Mo (Im-3m), Mg impurity on the (110) surface, surface: vicinal (5 4 -1), unreconstructed, step direction: [1-11], terrace width: 11.5 Å, line density: 1 Mg per 8.1 Å of step, site: terrace center, top layer, substituting Mo
functional: PBEsol
height above the unrelaxed terrace: 0.42 Å
shortest Mg-Mo distance: 2.85 Å

Rh (Fm-3m), Cu impurity on the (111) surface, surface: vicinal (332) (unreconstructed), step: B (close-packed, triangular microfacet), terrace width: 12.3 Å, line density: 1 Cu/8.0 Å of step, site: substitutional Cu_Rh (top layer, mid-terrace)
functional: PBEsol
height above the unrelaxed terrace: -0.01 Å
shortest Cu-Rh distance: 2.65 Å

Cu (Fm-3m), adsorbed atomic I on the (111) surface, unreconstructed, with the A step (close-packed, with a square microfacet), on the vicinal (557) surface with terraces 12.4 Å wide, one I per 7.6 Å of step, with I in the terrace's middle, in an hcp hollow, bonded to 3 Cu of the terrace
functional: PBEsol
height above the unrelaxed terrace: 2.17 Å
shortest I-Cu distance: 2.63 Å